Simulation summary

Calculations on the reaction O-AlEt2* + OH → O-AlEt(OH)* + Et (ligand's substitution by a radical; following O-H* + AlEt3 → O-AlEt2* + C2H6; the grafted Al is bonded to one O and one OH of the surface) on OH-terminated α-Al2O3(0001) with a bridging-OH coverage of 15.3 per nm² (1.37 nm² supercell) with r²SCAN+rVV10 (remark: an electron probably moves on adsorption; the surface has already gained unpaired spins) yield a zero-point energy correction to the adsorption energy before reaction of 0.10 eV.
Calculations on the reaction H2O(g) + Cl* → OH* + HCl(g) (exchange with a surface group; the molecule's H atom bonds to the surface group's Cl atom, and the rest of the molecule stays on the surface) at a surface Al atom on (11-20) surface of AlN, otherwise clean (next to one H-capped N atom, supercell area 1.07 nm²) with r²SCAN+rVV10 yield a zero-point energy correction to the adsorption energy before reaction of 0.11 eV and a ΔZPE (separated reactants → separated products) of -0.06 eV.
With r²SCAN+rVV10, we obtain for the reaction SiH(NMe2)3 → SiH(NMe2)2* + NMe2* (dissociative adsorption) on clean w-ZnO(10-10) (1.34 nm² supercell) a zero-point energy correction to the adsorption energy before reaction of -0.02 eV and a zero-point energy correction to the reaction energy from the separated reactants to the product of -0.04 eV.